Calculated properties

We ran LAK on r2SCAN geometries on an In atom (bonded to 6 O; 3.77 Å from the defect) at interstitial H (charge +1; as a hydroxyl; nearest metals Zn at 2.4 Å, In at 2.6 Å, In at 2.7 Å, Zn at 2.9 Å and Zn at 3.0 Å) in a-InGaZnO4 (cooling rate 3 K/ps) (remark: such values missed their lab check, which had only other elements; a learned potential made the glass) and found that its ¹¹⁵In nuclear quadrupole coupling constant (C_Q) is -138 MHz.